Calculated properties

a free-standing (001) film of 4 cation layers cut from polar orthorhombic (Pca21) Hf0.5Zr0.5O2, polar axis c, Hf and Zr in alternate planes, with 2 H2O taken up on each face per 26 Å² cell by one-shot HSE06 on r2SCAN+rVV10 orbitals and geometries (remark: not checked against measurements) => E_rel of the parent crystal (reference: bulk monoclinic P21/c) 66.7 meV per cation
isolated slab with 8 metal-atom layers built from bulk ferroelectric Pca21 ZrO₂ in the (101) orientation, polar axis: c, surface substitution: O by NH, 3 per face, cell area: 37 Å² by r2SCAN+rVV10 (remark: not checked against measurements) => E_rel of the parent crystal (reference: bulk monoclinic P21/c) 34.8 meV per cation